Simulation summary

- tetragonal Ge1 Si1 W1 [#107]: DFT (PBEsol) density of electronic states g(E) within roughly 0.4 eV on either side of the Fermi level 0.209 states/eV per atom
- cubic Al2 Co1 Ru1 [#225], substitutional zinc impurity at the ruthenium site, 1 in 8: DFT (PBE) density of electronic states g(E) within roughly 0.4 eV on either side of the Fermi level 0.396 states/eV per atom
- monoclinic Pd1 Pt1 Si2 [#11], substitutional cadmium impurity at the palladium site, under -3% of biaxial strain in the (010) plane (on the ordered crystal's own axes), 1 in 8: DFT (PBEsol) density of electronic states g(E) within roughly 0.4 eV on either side of the Fermi level 0.260 states/eV per atom
- MoVSSe3 [P3m1], under -1% of biaxial strain in the (0001) plane: PBE+D3(BJ) density of electronic states g(E) within roughly 0.4 eV on either side of the Fermi level 0.357 states/eV per atom, degree of spin polarisation around EF -23.40 %, highest spin moment of any atom 0.710 Bohr magnetons
- delta-TiH₂, substitutional niobium impurity at the titanium site, 1 in 8: DFT (PBEsol) (remark: doubtful: the average over energy may be far from the value at the Fermi level itself, and can even change the other way) density of electronic states g(E) within roughly 0.4 eV on either side of the Fermi level 0.465 states/eV per atom
- monoclinic Bi1 Br2 P2 V1 [#6], neutral missing bromine atom (2-fold site), 24-atom cell: PBE+D3(BJ) density of electronic states g(E) within roughly 0.4 eV on either side of the Fermi level 0.436 states/eV per atom, degree of spin polarisation around EF 36.68 %, M_tot per cell 1.834 Bohr magnetons, highest spin moment of any atom 0.871 Bohr magnetons
- rhombohedral Sb2 Si1 Zn1 [#160], substitutional gallium impurity at the zinc site, 1 in 7: optB88-vdW density of electronic states g(E) within roughly 0.4 eV on either side of the Fermi level 0.216 states/eV per atom
- tetragonal C1 N1 Zr2 [#123]: r2SCAN+SOC density of electronic states g(E) within roughly 0.4 eV on either side of the Fermi level 0.228 states/eV per atom
- In4Se3S [Pm-3m]: r2SCAN meta-GGA density of electronic states g(E) within roughly 0.4 eV on either side of the Fermi level 0.434 states/eV per atom
- NbW3S8 [Pmm2], neutral Nb-on-W antisite (site 3 of 3), 24-atom cell: PBE+D3(BJ) (remark: doubtful) density of electronic states g(E) within roughly 0.4 eV on either side of the Fermi level 0.346 states/eV per atom
- trigonal Al5 As3 Ga1 N3 [#156]: PBE+D4 density of electronic states g(E) within roughly 0.4 eV on either side of the Fermi level 0.085 states/eV per atom
- Ti₂CSn MAX phase, neutral interstitial hydrogen, 32-atom cell: LAK density of electronic states g(E) within roughly 0.4 eV on either side of the Fermi level 0.419 states/eV per atom
- rhombohedral C5 Ta4 V1 [#166], substitutional phosphorus impurity at the carbon site (site 1 of 3), 20% P: DFT (PBEsol) density of electronic states g(E) within roughly 0.4 eV on either side of the Fermi level 0.536 states/eV per atom
- delta′-NbN [P63/mmc], neutral N vacancy, 36-atom cell: r2SCAN meta-GGA density of electronic states g(E) within roughly 0.4 eV on either side of the Fermi level 0.254 states/eV per atom
- orthorhombic Co1 La1 Ni4 [#65]: DFT (PBEsol) density of electronic states g(E) within roughly 0.4 eV on either side of the Fermi level 1.153 states/eV per atom, degree of spin polarisation around EF -48.46 %, highest spin moment of any atom 1.341 Bohr magnetons
- cubic C3 N1 V4 [#221]: DFT (PBEsol) density of electronic states g(E) within roughly 0.4 eV on either side of the Fermi level 0.595 states/eV per atom
- rhombohedral C2 Hf3 N2 Ti1 [#160], substitutional zirconium impurity at the hafnium site (site 1 of 3), 16.7% Zr: AM05 density of electronic states g(E) within roughly 0.4 eV on either side of the Fermi level 0.256 states/eV per atom
- B1 ScN, neutral missing scandium atom, 32-atom cell: DFT (PBE) density of electronic states g(E) within roughly 0.4 eV on either side of the Fermi level 0.261 states/eV per atom
- cubic Mo1 O2 [#227]: DFT (PBEsol) density of electronic states g(E) within roughly 0.4 eV on either side of the Fermi level 0.611 states/eV per atom
- trigonal Ni1 Se1 Te1 [#156], neutral missing selenium atom, 27-atom cell: optB88-vdW density of electronic states g(E) within roughly 0.4 eV on either side of the Fermi level 0.517 states/eV per atom
- MoGeSi [I4mm]: DFT-LDA density of electronic states g(E) within roughly 0.4 eV on either side of the Fermi level 0.200 states/eV per atom
- orthorhombic Nb1 O8 Ti3 [#65], substitutional nitrogen impurity at the oxygen site (site 2 of 3), 6.25% N: optB86b-vdW density of electronic states g(E) within roughly 0.4 eV on either side of the Fermi level 0.410 states/eV per atom
- trigonal N4 Nb2 Ta1 Ti1 [#156], under +1.5% of biaxial strain in the (0001) plane: DFT (PBE) density of electronic states g(E) within roughly 0.4 eV on either side of the Fermi level 0.315 states/eV per atom
- NaCl-type YS, neutral missing yttrium atom, 32-atom cell: DFT-LDA density of electronic states g(E) within roughly 0.4 eV on either side of the Fermi level 0.426 states/eV per atom
- orthorhombic Mo1 Si2 [#69], neutral silicon-on-molybdenum antisite defect, under +0.75% of biaxial strain in the (110) plane, 27-atom cell: DFT (PBE) density of electronic states g(E) within roughly 0.4 eV on either side of the Fermi level 0.268 states/eV per atom
- orthorhombic Ge2 Mo1 Si2 W1 [#38]: DFT (PBE) density of electronic states g(E) within roughly 0.4 eV on either side of the Fermi level 0.202 states/eV per atom
- Hf3TaS3Se5 [Pm]: DFT-LDA (remark: doubtful) density of electronic states g(E) within roughly 0.4 eV on either side of the Fermi level 0.264 states/eV per atom
- trigonal Pt1 Se1 Te1 [#156]: DFT (PBE) density of electronic states g(E) within roughly 0.4 eV on either side of the Fermi level 0.320 states/eV per atom
- rhombohedral As2 In5 Sb3 [#160]: r2SCAN meta-GGA (remark: doubtful) density of electronic states g(E) within roughly 0.4 eV on either side of the Fermi level 0.036 states/eV per atom
- hexagonal Ag1 Ge1 N4 Sc2 [#187]: DFT (PBEsol) (remark: doubtful) density of electronic states g(E) within roughly 0.4 eV on either side of the Fermi level 0.222 states/eV per atom
- orthorhombic Co1 Ni1 Si4 [#59], substitutional copper impurity at the cobalt site, 1 in 4: DFT (PBEsol) density of electronic states g(E) within roughly 0.4 eV on either side of the Fermi level 0.202 states/eV per atom
- CoCuSi2 [Pmc21]: r2SCAN meta-GGA density of electronic states g(E) within roughly 0.4 eV on either side of the Fermi level 0.293 states/eV per atom